We ran r2SCAN on monoclinic Ca2YRhO6 (space group P21/c) and found that its resistivity times mean free path along worst axis is 51.3 ×10⁻¹⁶ Ω m² and its spin polarisation of current is -100 %.
When CeOsP2 (space group R-3m) is calculated with r2SCAN, the electron effective mass is 2.60 electron masses.
When monoclinic AuRh2Te4 (space group C2/m) is calculated with r2SCAN, the mean Bader basin volume (Au) is 21.7 Å³, the mean Bader basin volume (Rh) is 17.7 Å³ and the mean Bader basin volume (Te) is 28.3 Å³.
When monoclinic La3Pd4Ga2 (space group C2/m) is calculated with r2SCAN, the elastic constant (C46) is -2.8 GPa.